rigid-ion Morse (force field) run on fluorite TiO2 in Fm-3m finished: relative total energy (P3121 phase taken as zero) = 544.6 meV/atom
BKS (force field) run on silica in P6₂22, #180 finished: relative total energy (P3121 phase taken as zero) = 11.43 meV/atom
r2SCAN+D3(BJ) run on trigonal selenium in P3₂21, #154 (remark: doubtful: it includes the strain energy of another functional's geometry) finished: relative total energy (P3121 phase taken as zero) = -0.01 meV/atom